- Cs2MgSi4 in I222, #23: r2SCAN density 2.27 g/cm³, energy above competing phases 164 meV/atom, cohesive energy 3.08 eV/atom
- ordered SrSe0.5S0.5 in R-3m, #166: r2SCANh volume 29.1 Å³/atom
- NiTcO3 in R-3: r2SCAN+U density 6.51 g/cm³, energy above competing phases 28 meV/atom
- Zr5ZnSn3 in P63/mcm: r2SCAN formation energy -0.64 eV/atom
- barium titanium selenide (BaTiSe3) in C222_1, #20: r2SCAN volume 26.4 Å³/atom
- KNiZrF7 in Cmcm, #63: r2SCAN+U volume 14.2 Å³/atom
- Al2V2O(BO3)3 in P321, #150: PBE density 3.03 g/cm³, energy above competing phases 57 meV/atom, cohesive energy 6.44 eV/atom, states at Fermi level 0.18 per eV per atom
- Zn2MnCr3O8 in P2/c, #13: r2SCANh formation energy -2.26 eV/atom
- TlBCl4 in P-1, #2: r2SCAN+rVV10 formation energy -1.16 eV/atom
- dirubidium oxide (Rb2O) in R-3m, #166: r2SCAN+rVV10 formation energy -1.07 eV/atom; vs expt.: Rb2O (antifluorite, Fm-3m): formation enthalpy = -330 kJ/mol (298 K)
- CaBi2 in Cmcm, #63: r2SCAN+rVV10 density 8.30 g/cm³, energy above competing phases -15 meV/atom, cohesive energy 3.08 eV/atom, states at Fermi level 0.29 per eV per atom
- LuOsGe in P-62m, #189: r2SCAN net magnetic moment 0.04 μB/atom
- Zr6IrPb in Pm-3, #200: r2SCAN density 9.26 g/cm³, energy above competing phases 69 meV/atom, cohesive energy 5.85 eV/atom, states at Fermi level 1.16 per eV per atom
- RbCuF4 in Cmcm, #63: r2SCAN calculated band gap 1.33 eV
- Na2Mn9O18 in Pbam, #55: r2SCAN+U formation energy -1.88 eV/atom
- K2PtF4 in I4/mmm, no spin: r2SCAN volume 18.3 Å³/atom
- La2TeF4 in R-3m, #166: r2SCAN+rVV10 net magnetic moment 0.00 μB/atom
- Cs5Au2Bi in R-3m, #166: PBE density 4.59 g/cm³, energy above competing phases 36 meV/atom, cohesive energy 1.83 eV/atom, states at Fermi level 0.54 per eV per atom
- (C6H2O2Cl2)(Cl2) in P-1, #2: r2SCAN+rVV10 volume 14.7 Å³/atom
- Na2HfSe3 in C2/m, #12: PBE volume 24.3 Å³/atom
- EuSi(PO4)2 in R-3: r2SCAN formation energy -2.75 eV/atom
- CrWCl6 in P-31m, #162: r2SCAN+U+rVV10 largest atomic moment 2.80 μB, magnetisation 0.35 T
- Mn3Rh4Te in R-3m, #166: r2SCAN formation energy -0.41 eV/atom
- lead tetrafluoroberyllate (PbBeF4) in P-3m1, #164: HSE06+D3 calculated least direct gap 6.42 eV, density 5.64 g/cm³, energy above competing phases 122 meV/atom